{"formula": "NiSi (nickel monosilicide)", "sg": "Pnma, orthorhombic", "case": "iron diffusion by exchange with a vacancy, on Ni's site, paired with a vacancy of Ni, axes b < a < c", "xc": "r2SCAN meta-GGA", "Bader charge of Fe in the lowest-energy configuration [e]": -0.48, "magnetic moment of Fe in the lowest-energy state [μB]": 0.0, "relaxation volume in the lowest-energy state [Å³]": -5.1, "minimum Fe-Si distance in the ground state [Å]": 2.24, "minimum Fe-Ni distance in the ground state [Å]": 2.65}
{"formula": "Cu interstitial in a-La2Si2O7", "case": "charge 0, mean over cells' lowest sites", "xc": "PBEsol on r2SCAN geometries", "remark": "not checked against measurements; a learned potential made the glass; charge or spin leaves the guest in some cells", "heat of solution relative to bulk Cu [eV]": 2.44, "E_sol (ref. free Cu atom) [eV]": -1.64}
{"formula": "amorphous In-Ga-Zn oxide (In:Ga:Zn = 2:1:1)", "case": "O atom (bonded to 1 Ga and 2 Zn at 1.81 to 1.98 Å), defect-free, quenched sample 3", "xc": "r2SCAN with semicore states", "remark": "such values missed their lab check; a learned potential made the glass; the sign means little, as η is near 1", "¹⁷O quadrupole coupling constant (C_Q) [MHz]": 4.23}
{"formula": "amorphous Al2O3 surface with an OH density of 7.2 nm⁻²", "case": "reaction O-H* + Mo(MeCp)(CO)2(NO) → O-Mo(CO)2(NO)* + MeCpH (Mo(MeCp)(CO)2(NO) = dicarbonyl(methylcyclopentadienyl)(nitrosyl)molybdenum) at a full inhibitor layer of acetylacetone (enol) (bound by Hacac + OH* → C5H7O2* + H2O; 3.6 per nm²), 1.11 nm² cell, gas at 10 Pa", "xc": "transition-state theory on optB88-vdW//r2SCAN+rVV10", "remark": "not checked against measurements; a surface atom is drawn up, over an unknown barrier; an unconfirmed saddle; one patch of a glass that a learned potential made; the slab has a lower form; with estimated vibrations", "log10 of the first-order rate constant for reaction of the adsorbed species, in s⁻¹, at 250 °C": -12.4}
{"formula": "one adsorbed Rh atom on an Ir(100) substrate", "xc": "r2SCAN+rVV10", "ΔE_ex (exchange with a surface atom) [eV]": 0.464}
{"formula": "aqueous Zr-O scission with HF2⁻ as the etching species (ZrF3-OZr(OH)3 cluster for ZrO2)", "case": "3 further explicit waters, etchant at 1 mol/L, a path on which the metal first binds the new group", "xc": "r2SCAN-D4/SMD//B3LYP-D4", "remark": "this method missed its lab check; includes the metal's uptake of water; the metal may hold too few waters; forms with a further bridge, which can be much lower, were left out", "complexation free energy at 25 °C (reactant complex minus separated reactants) [kJ mol⁻¹]": -86.5, "Gibbs free energy of the first transition state (Zr-F bond formation and H transfer) relative to the separated reactants at 25 °C [kJ mol⁻¹]": -68.1, "G_rel of the 1st intermediate (intact bond, new metal-bound group other than H2O, T = 25 °C, referenced to separated reactants) [kJ mol⁻¹]": -135.6, "ΔG_TS2 (Zr-F bond forming + H transfer, T = 25 °C, relative to the free reactants) [kJ mol⁻¹]": -95.2, "ΔG of the second intermediate vs. separated reactants (bond intact, new ligand other than H2O on the metal, 25 °C) [kJ mol⁻¹]": -161.0, "G_rel of the 3rd TS (2 H transfers, T = 25 °C, separated reactants as reference) [kJ mol⁻¹]": -136.3}
{"formula": "wurtzite gallium nitride", "case": "diffusion of interstitial tantalum, path: the lowest for long-range travel within one plane, charge +2", "xc": "HSE06 hybrid DFT", "remark": "a rival form or path lies close; the supercell may bias an open shell's anisotropy; not checked against measurements", "lowest principal component of the activation elastic dipole tensor, transition state minus the orientation average of the ground state (positive if the crystal expands) [eV]": -6.5, "intermediate principal component of the activation elastic dipole, saddle point minus orientation-averaged ground state (positive if it expands the crystal) [eV]": 0.2, "largest principal value of the saddle-point elastic dipole tensor relative to the orientationally averaged ground-state dipole tensor (positive for lattice expansion) [eV]": 12.2}
{"formula": "baddeleyite-type hafnium oxide", "case": "oxygen-site sulfur (S_{O}), threefold O site, neutral, S relaxed off the site, 1e20 defects/cm³, axes a < b < c", "xc": "PBEsol (partly with r2SCAN force constants) + T-matrix and Boltzmann transport", "remark": "the same calculation in r2SCAN missed its lab check; the host's anharmonic force constants fit less well than usual", "lattice thermal conductivity along the a axis at room temperature [W m-1 K-1]": 11.2, "b-axis lattice thermal conductivity κ_lat at room temperature [W m-1 K-1]": 12.8, "lattice thermal conductivity perpendicular to the ab plane at room temperature [W m-1 K-1]": 9.68}
{"formula": "bare C54-TiSi2(001)", "case": "HfCl4 adsorbed on a full inhibitor layer of 3-hexyne (bound by hexyne → C6H9* + H*; 2.6 per nm²), 1.57 nm² cell, gas at 10 Pa", "xc": "transition-state theory on optB88-vdW//r2SCAN+rVV10", "remark": "not checked against measurements; the slab has a lower form; with estimated vibrations", "base-10 logarithm of the equilibrium fractional coverage of the intact adsorbate at 250 °C, without reactions": -8.2}
{"formula": "short-circuited TiC(111)/GaN(0001)/TiC(111) capacitor with a wurtzite film and Ti-terminated electrodes", "case": "8 cation planes thick, rock-salt TiC strained to fit the film, abrupt single-domain model, at the interface that the polarization points toward", "xc": "r2SCAN+rVV10", "remark": "not checked against measurements; the film reconstructed here", "d(outermost film cations–first electrode plane) [Å]": 2.41, "electrode rumpling (first atomic layer) [Å]": 0.00, "Bader charge summed over the near half of the electrode, per interface area [e/nm²]": 8.28, "⟨q_Bader⟩ of the film's outermost N atoms [e]": -1.71, "signed distance from the film's outermost cation plane to its outermost nitrogen atom (outward positive) [Å]": 0.99}
{"formula": "amorphous Si3N4 with 4.3 NH2 and 4.3 NH per nm²", "case": "C atom (bonded to 3 H and N; one of 8 alike) of intact adsorbed Sn(NMe2)4, coverage 0.86 per nm²", "xc": "r2SCAN ΔSCF on r2SCAN+rVV10 geometries", "remark": "its lab check passed, but had no case like this; one small patch, and a learned potential made the glass; the surface is metastable, as it has a lower form; partly dissociated, with a bond stretched by over 18%; a bond of the surface opens", "C 1s BE (vs. E_vac of the adsorbate-free surface, one-point calibration to experiment) [eV]": 290.09}
{"formula": "non-crystalline InGaZnO4 formed by cooling at 270 kelvin per picosecond", "case": "In atom (with a share of the trapped electrons; neighbours O at 2.11, 2.15, 2.17 and 2.18 Å; nearest metal Ga at 3.03 Å; 1.98 Å from the defect) at an O vacancy (charge 0; the missing O was bonded to 2 In and 1 Ga; nearest metals Ga at 1.7 Å, In at 2.0 Å, In at 2.5 Å, Zn at 2.9 Å and In at 3.0 Å)", "xc": "HSE06 on r2SCAN geometries", "remark": "such values missed their lab check, which had only other elements; a learned potential made the glass", "indium-115 quadrupolar coupling C_Q [MHz]": -129, "η_Q": 0.47}
{"formula": "HCOOH* + Cl* -> HCOO* + HCl* on Co (0001)", "xc": "harmonic transition-state theory on r2SCAN+rVV10//rev-vdW-DF2", "remark": "the same calculation in rev-vdW-DF2 missed its lab check on barriers", "log10 of the forward reaction rate per site in s⁻¹ at unit coverages and 200 °C": 2.7, "log10 of the forward reaction rate per site in s⁻¹ at unit coverages and 300 °C": 4.7, "log10 of the forward reaction rate per site in s⁻¹ at unit coverages and 400 °C": 6.2, "log10(k_rev/s⁻¹) at 300 °C, per site at unit coverages": 12.8}
{"formula": "clean (001) surface of silicon with 2×1 periodicity", "case": "reaction Si3H8(g) → SiH(SiH3)2* + H* (dissociative adsorption) at the two atoms of one dimer (bare Ge and bare Ge), 2.36 nm² cell", "xc": "r2SCAN+rVV10", "TS distance between the Si and Ge atoms that become bonded [Å]": 2.83, "TS distance between the H and Ge atoms that become bonded [Å]": 1.70, "d(Si–H) at the TS (bond cleaved) [Å]": 1.73, "lower bound on the magnitude of the imaginary frequency at the transition state [cm^-1]": 164}
{"formula": "CH3C adsorbed on Si-terminated Mo3Si(110)", "xc": "rev-vdW-DF2", "total net Bader charge summed over the adsorbate atoms [e]": -1.11, "ΔΦ upon adsorption (1 adsorbate per 1.35 nm²) [eV]": -0.13, "maximum harmonic vibrational wavenumber of the adsorbate [cm^-1]": 2969}
{"formula": "amorphous SiOₓ with x = 1.75 (modelled as Si40O70)", "case": "reaction Si-O + HF → Si-F + H-O of one molecule with one Si-O bond, at one 1.62 Å bond picked as typical, with the attacked Si bonded to 4 O, and the leaving O to 2 Si at an angle of 125° to the bond", "xc": "r2SCAN+rVV10", "remark": "the glass is a bond-switching model; the attacked bond doesn't fully break", "ZPE correction to the barrier measured from the separated reactants (free gas and empty glass) [eV]": 0.00, "ZPE correction to the reaction energy (from the gas-phase molecule and pristine glass) [eV]": 0.11}